{"compound": "4H-silicon carbide", "system": "Fe replacing Si (Fe_Si), 4H polytype, charge -2, spin 2, on the hexagonal site of Si, about Cs symmetry, nucleus: Fe with 4 C at 2.04 to 2.05 Å, part of the defect and with the most spin", "method": "DD-PBE0 on HSE06 geometries", "remark": "transition-metal guests' couplings missed their lab check; sensitive to the k-mesh; the orbital term is left out, and may be large", "isotropic hyperfine constant a of iron-57 [MHz]": -9.43, "⁵⁷Fe dipolar hyperfine parameter A_dip (A∥ = A_iso + 2A_dip) [MHz]": 5.17}
{"compound": "bare CoSi2(111), ending in a Si-Co-Si trilayer", "system": "intact adsorbed tBuNH2, coverage 0.91 per nm²", "method": "r2SCAN on r2SCAN+rVV10 geometries", "work function of the adsorbate-covered surface [eV]": 3.91}
{"compound": "solid Ga(dmap)2Cl", "system": "molecular solid, space group: P-1, formula units per primitive cell: 2", "method": "rev-vdW-DF2", "remark": "this method missed its lab check on differences between like compounds; this functional's sublimation energies depend on the pseudopotentials", "static sublimation energy without vibrational contributions [kJ mol⁻¹]": 115.5, "ΔH_sub(298 K) [kJ mol⁻¹]": 111.0, "cohesive energy of the crystal relative to unrelaxed molecules [kJ mol⁻¹]": 117.8, "intramolecular energy change on going from the crystal conformation to the relaxed gas-phase conformation [kJ mol⁻¹]": -2.3}
{"compound": "low-density non-crystalline InGaZnO4 (mass density 4.75 g/cm³)", "system": "O atom (bonded to 2 In and 2 Zn; 3.58 Å from the defect) at interstitial H (charge -1; as a hydroxyl; nearest metals Ga at 2.5 Å, Zn at 2.7 Å, In at 2.8 Å, In at 3.1 Å and In at 3.1 Å)", "method": "HSE06 on r2SCAN geometries", "remark": "such values missed their lab check; a learned potential made the glass; metals trap two of the electrons, and in HSE06 such forms are almost never as stable as charge +1; includes a lasting rearrangement of the glass; the sign means little, as η is near 1", "NQCC C_Q for ¹⁷O [MHz]": 2.05}
{"compound": "W_Al substitution at the Σ3 (112)[1-10] STGB in CsCl-type RuAl", "system": "1.15 at/nm² of solute", "method": "LAK + Landauer transport", "remark": "the same calculation in r2SCAN missed its lab check on pure metals' clean boundaries; may not be converged", "solute-induced increase in specific grain boundary resistance [fΩ m²]": 0.045, "area-specific resistance [fΩ m²]": 0.742, "mean electron reflection probability [%]": 50.3, "area-normalized Landauer conductance [×10¹⁵ S/m²]": 0.6779}
{"compound": "Al4Ca", "space_group": "#139", "method": "RPBE", "remark": "not checked against measurements", "squared Drude plasma frequency (ħω_p)² along a [eV²]": 28.6, "square of the intraband plasma energy along the c axis [eV²]": 8.41}
{"compound": "an isolated pair of neutral Zn and Ge atoms", "system": "lowest electronic state found, relative to the separate atoms", "method": "scalar-relativistic Hartree-Fock", "remark": "not checked against measurements", "interaction energy at a separation of 1.2 Å [eV]": 40.83, "interaction energy at a separation of 1.3 Å [eV]": 26.67, "interaction energy at a separation of 1.4 Å [eV]": 17.67, "interaction energy at a separation of 1.5 Å [eV]": 11.77, "interaction energy at a separation of 1.6 Å [eV]": 7.809, "interaction energy at a separation of 1.8 Å [eV]": 3.256}
{"compound": "CHF3/a-SiO2 with 4.1 surface OH groups per nm²", "system": "undissociated, 0.69 molecules/nm²", "method": "HSE06-D3//r2SCAN+rVV10", "remark": "the same calculation in r2SCAN+rVV10 missed its lab check; one small patch, and a learned potential made the glass; the surface is metastable, as it has a lower form", "E_ad (negative values indicate attraction to the surface) [eV]": -0.35}
{"compound": "wurtzite GaN with 16.7% B on the cation sublattice", "system": "(0001) film, ε_xx = ε_yy = +1%, single SQS cell (Ga40B8N48), single ferroelectric domain", "method": "r2SCAN+rVV10", "remark": "linear only in small strains", "clamped-ion elastic stiffness constant c33 [GPa]": 499}
{"compound": "Pt2Al3", "space_group": "#164", "system": "migration of a lattice Pt atom into a neighboring V_Pt site, jump distance 4.21 Å, fractional displacement (1, 1, 0)", "method": "DFT-r2SCAN", "remark": "not checked against measurements; the jump passes through an intermediate minimum", "migration barrier [eV]": 3.01}
{"compound": "gaseous IrF3Cl", "system": "name: chlorotrifluoroiridium", "method": "ωB97X-D3(BJ)", "Hirshfeld atomic charge of Ir [e]": 0.60, "minimum Hirshfeld atomic charge q(F) [e]": -0.19, "highest net charge on an individual fluorine atom from Hirshfeld population analysis [e]": -0.18, "Hirshfeld atomic charge of Cl [e]": -0.05, "Hirshfeld spin population on the Ir atom": 2.06, "lowest integrated spin density on a single F atom (Hirshfeld partitioning)": 0.20}
{"compound": "gas-phase reaction Ta(CH3)3Cl2 → Ta(CH3)2Cl2 + CH3", "method": "rev-vdW-DF2//PBE0-D3(BJ)", "remark": "not checked against measurements", "reaction enthalpy at 298 K [kJ mol⁻¹]": 256.8}
{"compound": "tungsten disilicide", "space_group": "#139", "system": "off-center P_W", "method": "LAK + defect scattering theory", "remark": "not checked against measurements; only the initial slope, as a whole at.% may add far less", "direction-averaged residual resistivity per atomic percent in the dilute limit [μΩ cm per at.%]": 129}
{"compound": "non-crystalline In–Ga–Zn oxide with [In]:[Ga]:[Zn] = 1:3:2", "system": "O atom (bonded to 1 In, 1 Ga and 1 Zn; 2.94 Å from the defect) at an O vacancy (charge 0; the missing O was bonded to 2 In, 1 Ga and 1 Zn; nearest metals In at 1.4 Å, Ga at 1.6 Å, In at 2.5 Å, Zn at 2.6 Å and Ga at 3.7 Å)", "method": "LAK on r2SCAN geometries", "remark": "such values missed their lab check; a learned potential made the glass", "NQCC C_Q for ¹⁷O [MHz]": 4.59}
{"compound": "C6H6* on Si/Ti-terminated Ti5Si3(0001)", "system": "supercell area of 1.44 nm²", "method": "optB88-vdW//rev-vdW-DF2", "remark": "not checked against measurements; the program warned about an electronic state", "average adsorption energy per adsorbate at a coverage of 0.7 nm⁻² (negative if bound) [eV]": -1.81, "average adsorption energy per adsorbate at a coverage of 1.4 nm⁻² (negative if bound) [eV]": -1.80, "average adsorption energy per adsorbate at a coverage of 2.1 nm⁻² (negative if bound) [eV]": -1.72}
{"compound": "aqueous reaction Si(OH)2(OSiH3)(CH=CH2) + HF → SiF(OH)2(CH=CH2) + SiH3(OH)", "system": "undissociated solutes at 1 mol L⁻¹ in pure water, no explicit solvent molecules", "method": "DLPNO-CCSD(T)/CBS//B3LYP-D4 plus ωB97M-V/SMD solvation", "remark": "checked against only a few measurements; the continuum hydrates HF too weakly", "change in Gibbs energy on reaction at 25 °C [kJ mol⁻¹]": -30.1}
{"compound": "gaseous SnH3(NMe2)", "system": "name: (dimethylamido)trihydridotin", "method": "ωB97X-D3(BJ)", "zero-point energy [eV]": 2.792}
{"compound": "loss of one O atom from adsorbed CHCHO to the Mo(111) surface, leaving C2H2* and O*", "method": "r2SCAN+rVV10//rev-vdW-DF2", "remark": "not checked against measurements", "reaction energy at infinite separation of the adsorbed species [eV]": -1.38}
{"compound": "oxidation of the Si–Si bond in the silicon cluster model Si(SiH3)(OH)2–SiH3 by aqueous peracetic acid", "system": "3 additional explicit water molecules, 1 M etchant, stepwise oxidation", "method": "r2SCAN-D4/SMD//B3LYP-D4", "remark": "this method missed its lab check", "free energy of activation ΔG_act (25 °C, max. rise from reactants or any prior minimum) [kJ mol⁻¹]": 56.8, "common logarithm of the transition-state theory (TST) rate per bond per second in 1 molar etchant at 25 °C": 2.8}
{"compound": "a shorted capacitor of tetragonal (P4mm) PbTiO3 (001) between SrO-ended SrRuO3(001) electrodes", "system": "17 cation planes thick, ending in TiO2, cubic perovskite SrRuO3 strained to fit the film, abrupt single-domain model, with Sn in place of all the outermost cations at its top interface", "method": "r2SCAN+rVV10", "remark": "not checked against measurements", "energy per unit area for upward polarization relative to downward [J m⁻²]": 0.32}
{"compound": "TiF4", "space_group": "Pnma", "method": "rev-vdW-DF2", "remark": "has imaginary modes", "volume [A^3/atom]": 14}
{"compound": "NH3(ads) on bare monoclinic-phase HfO2(-111)", "system": "undissociated, 0.76 molecules/nm²", "method": "HSE06-D3//r2SCAN+rVV10", "E_ad (negative values indicate attraction to the surface) [eV]": -1.39}
{"compound": "amorphous Al2O3 with 7.2 OH per nm²", "system": "reaction [C6H13S]* + MoCl5 → Cl* + [C6H13S]MoCl4 at a full inhibitor layer of hexanethiol (bound by HexSH + OH* → C6H13S* + H2O; 4.5 per nm²), 1.11 nm² cell", "method": "rev-vdW-DF2//r2SCAN+rVV10", "remark": "not checked against measurements; from a constrained structure, not a true saddle; one patch of a glass that a learned potential made; the slab has a lower form; the top may be a constrained point on the way into the layer", "TS energy relative to separated reactants [eV]": 0.36}
{"compound": "ordered Sc0.125Al0.875N", "space_group": "#8", "system": "interstitial Fe (Fe_i), ordered compound, μ_i set to the pure elements", "method": "rev-vdW-DF2 with HSE06 band edges", "remark": "a lower state may be missing; not checked against measurements", "midgap formation energy [eV]": 4.57, "equilibrium charge state for a mid-gap Fermi level [e]": 2}